Computed values

Compound, Symmetry, Method, Volumetric mass density [g/cc], Energy above the convex hull of competing phases [meV per atom], Cohesive energy per atom [eV per atom]
rhombohedral Co16Ag3Li13C64O64, R3m, r2SCAN, 1.89, 354, 5.62